First-principles data

Task: estimate the HLE16 result for Mn2HgS2Te (Imm2) (remark: not the ground state; doubtful).
Answer: electron effective mass 1.50 m0